First-principles data

the gas-phase dissociation MoCp2(NH2) → MoCp(NH2) + Cp
functional: B2GP-PLYP-D3(BJ)//ωB97X-D3(BJ)
remark: not checked against measurements
bond dissociation energy at 0 K: 3.74 eV

the gas-phase dissociation AsH2I → AsH2 + I
functional: CCSD(T)//ωB97X-D3(BJ)
remark: not checked against measurements
bond dissociation energy at 0 K: 1.97 eV

gas-phase dissociation Hf(OtBu)3 → Hf(OtBu)2 + OtBu
functional: ωB97M-V//ωB97X-D3(BJ)
remark: not checked against measurements
bond dissociation energy at 0 K: 4.88 eV

dissociation of GeF₂Br into GeFBr and F in the gas phase
functional: r2SCAN-D4//ωB97X-D3(BJ)
remark: not checked against measurements
bond dissociation energy at 0 K: 3.29 eV

gas-phase dissociation CuCp(C2Me2) → CuCp + MeC≡CMe, C2Me2: 2-butyne
functional: r2SCAN-D4//ωB97X-D3(BJ)
remark: not checked against measurements
bond dissociation energy at 0 K: 2.14 eV

dissociation of Ta(SiCl₃)Cl₄ into Ta(SiCl₃)Cl₃ and Cl in the gas phase
functional: r2SCAN-D4//ωB97X-D3(BJ)
remark: not checked against measurements
bond dissociation energy at 0 K: 3.86 eV

gas-phase dissociation SiMe(OH)3 → SiMe(OH)2 + OH
functional: B2GP-PLYP-D3(BJ)//ωB97X-D3(BJ)
remark: not checked against measurements
bond dissociation energy at 0 K: 5.76 eV

the gas-phase dissociation WHCl5 → WHCl4 + Cl
functional: B2GP-PLYP-D3(BJ)//ωB97X-D3(BJ)
remark: not checked against measurements
bond dissociation energy at 0 K: 2.32 eV

the gas-phase dissociation HCS → CS + H
functional: B2GP-PLYP-D3(BJ)//ωB97X-D3(BJ)
remark: not checked against measurements
bond dissociation energy at 0 K: 2.17 eV

the gas-phase dissociation ZnH(CF3) → Zn(CF3) + H
functional: CCSD(T)//ωB97X-D3(BJ)
remark: not checked against measurements
bond dissociation energy at 0 K: 3.40 eV

gas-phase dissociation AlH(OtBu) → AlH + OtBu
functional: CCSD(T)//ωB97X-D3(BJ)
remark: not checked against measurements
bond dissociation energy at 0 K: 3.54 eV

the gas-phase dissociation GaMe2(OH2) → GaMe(OH2) + CH3
functional: CCSD(T)//ωB97X-D3(BJ)
remark: not checked against measurements
bond dissociation energy at 0 K: 1.47 eV